{"formula": "Pt₈BaK₃", "sg": "R3m, #160", "xc": "r2SCAN", "volume per atom [A^3/atom]": 19.9}
{"formula": "(104) Pd₃IrLa₂Ge₄ surface", "sg": "P4mm, #99", "xc": "r2SCAN", "E_surf [J/m²]": 1.27}
{"formula": "ZnN₂H₄Te", "sg": "P1, #1", "xc": "r²SCAN+rVV10", "formation energy from the elements [eV atom⁻¹]": -0.25}
{"formula": "Mg4Al6O12S", "sg": "I-43m", "xc": "r2SCAN", "volume per atom [A^3/atom]": 13.5}
{"formula": "InSbTe₃", "sg": "P2₁/m, #11", "xc": "r²SCAN+rVV10", "bulk modulus B0 [GPa]": 25}
{"formula": "Nb₈SnCo₈Sr₁₅O₄₈", "sg": "C2, #5", "xc": "r²SCAN+U", "net magnetization [μB/atom]": 0.00}
{"formula": "ordered CdTe₀.₅Se₀.₅", "sg": "P-4m2, #115", "xc": "DD-r²SCANH with spin-orbit coupling", "calculated energy band gap [eV]": 1.39}
{"formula": "rock-salt TaC", "sg": "Fm-3m", "xc": "r2SCAN", "elongation of the equilibrium crystal shape": 1, "Wulff shape flatness": 1, "proportion of the equilibrium particle surface occupied by the dominant facet type [%]": 100, "mean surface energy of the equilibrium morphology [J/m²]": 1.679, "nanoparticle formation energy (size 5 nm) [eV atom⁻¹]": -0.514, "expt.": "TaC (phase not stated): mean surface energy 1.29 J/m² (1373 K)"}